Computed values

[DFT (PBE)] AlBNAs (R3m), -1.5% biaxial strain in the (0001) plane: average volume per atom = 12.3 Å3/atom
[r2SCAN meta-GGA] HfCoSi (#216) (remark: doubtful: it includes the strain energy of another functional's geometry): formation energy from the elements = -0.53 eV/atom